Computed values

Q: What does DFT-HSE06 give for monoclinic Na$_{3}$WF$_{7}$ (space group Cm)?
A: The largest sphere-integrated W moment magnitude is 0.98 Bohr magnetons.

Q: What does DFT-HSE06 give for orthorhombic CsIrPoO$_{6}$ (space group Imma)?
A: The largest sphere-integrated Ir moment magnitude is 0.82 Bohr magnetons.

Q: What does DFT-HSE06 give for monoclinic UVI$_{6}$ (space group C2/m)?
A: The largest sphere-integrated V moment magnitude is 2.63 Bohr magnetons and the largest sphere-integrated U moment magnitude is 2.09 Bohr magnetons.

Task: estimate the DFT-HSE06 result for Sr3Co2CmO8 (space group Cm).
Answer: largest site-projected moment magnitude in the curium atomic spheres 6.46 Bohr magnetons, largest sphere-integrated Co moment magnitude 1.68 Bohr magnetons and largest sphere-integrated O moment magnitude 0.12 Bohr magnetons